DFT results

Q: What does vdW-DF3-opt1 give for Pt2S2ClF3 [P1]?
A: The atomic volume is 17.7 Å³/atom.

Q: What does PBEsol+DMFT give for CoMo3 [Immm]?
A: The largest long-lived d-shell local moment in the paramagnetic state is 0.859 Bohr magnetons, the maximum instantaneous local moment of a d shell is 1.761 Bohr magnetons and the quasi-particle mass in units of the bare band mass is 1.948.